Computed values

PBE0 run on Na2Ge2O3 (space group I213) finished: magnetization M = 0.00 μB/atom
DFT-HSE06 run on Sr2Ca2GeTe2 (space group Fdd2) finished: calculated VBM–CBM gap = 1.55 eV
DFT-r2SCAN run on Pd4Sb (space group C2/m) finished: magnetization M = 0.00 μB/atom
DFT-r2SCAN run on CsSc10Te12 (space group P-3) finished: modulus of elasticity in shear = 30 GPa, E-modulus = 76 GPa
DFT-r2SCAN run on Fe3PtB (space group Pm-3m), (111) surface finished: surface energy σ = 1.57 J/m²
r²SCAN+rVV10 run on HoPSe4 (space group P-1) finished: formation enthalpy = -0.97 eV/atom
DFT-PBEsol run on LaNi4Si (space group Cmmm) finished: modulus of elasticity in shear = 59 GPa, E-modulus = 158 GPa
r²SCAN+rVV10 run on CsGaO2 (space group I-42d) finished: modulus of elasticity in shear = 32 GPa, E-modulus = 84 GPa
DFT-HSE06 run on Ti24O47(O2) (space group Amm2) finished: calculated smallest direct gap = 3.42 eV
DFT-r2SCAN run on Li7NiSn3 (space group R3m) finished: cell volume per atom = 16.5 Å³/atom
r²SCAN+rVV10 run on Mg2In2Se5 (space group R3m) finished: cell volume per atom = 26.6 Å³/atom
DFT-r2SCAN run on MnIrB(101) surface (space group Cmcm) finished: work function = 4.86 eV
DFT-r2SCAN run on Be2Sn2AsP3 (space group C2) finished: cell volume per atom = 20.5 Å³/atom
r²SCAN+D4 run on Li14Pt5B10C10 (space group R-3m) finished: modulus of elasticity in shear = 108 GPa, E-modulus = 262 GPa
DFT-r2SCAN run on Ni2Rh3Cd2Zn3Al (space group I4mm) finished: formation enthalpy = -0.42 eV/atom
DFT-HSE06 run on GaAl3As2P2 (space group C2) finished: cell volume per atom = 21.7 Å³/atom